Al(N(CH3)2)3Cl(a) → Al(N(CH3)2)3(a) + Cl(a) on Al/Cu-terminated η2-CuAl(001) in the b < c < a setting by harmonic transition-state theory on r2SCAN+rVV10//rev-vdW-DF2 (remark: the same calculation in rev-vdW-DF2 missed its lab check on barriers) → log10 k_fwd (s⁻¹) at 200 °C 0.6, log10 k_fwd (s⁻¹) at 300 °C 3.0, log10 k_fwd (s⁻¹) at 400 °C 4.6, common logarithm of the rate constant of the back reaction in s⁻¹ per site, at 300 °C and unit coverages 3.2